We ran EV93 on ordered In₀.₇₅Al₀.₂₅P₀.₇₅Sb₀.₂₅ in No. 6 and found that its m_h* (harmonic average over directions) is 0.184 m₀.
When PbHfS3 in R3c (-0.8% biaxial strain in the (0001) plane) is calculated with LDA, the m_h* (harmonic average over directions) is 0.587 m₀.